| Formula | Space group | Theory | Remark | E_f [eV atom⁻¹] |
|---|---|---|---|---|
| hafnium nickel silicide (Hf₃Ni₂Si₄) | C2/m | r2SCAN-L | doubtful: it includes the strain energy of another functional's geometry | -0.70 |
| RbLiSnBr₅Cl | P1 | HSE06 | - | -1.31 |
| Sr₄Ru₂CoNiSi₄ | I4̄2m | PBEsol | - | -0.55 |
| TaAsO₅ | P4/n | OFR2 | doubtful: it includes the strain energy of another functional's geometry | -2.02 |
| Zr₃Ti₃GeSi₂ | P6̄2m | PBEsol | - | -0.83 |
| iron silicide (Fe₅Si) | P3̄m1 | r2SCAN | doubtful: it includes the strain energy of another functional's geometry | -0.13 |
| Al₂B₂P₃Sb | R3m | PET-OMat-S (machine-learned potential) | - | -0.16 |
| Ti4IrAu | P4/mmm | LDA | doubtful: it includes the strain energy of another functional's geometry | -0.54 |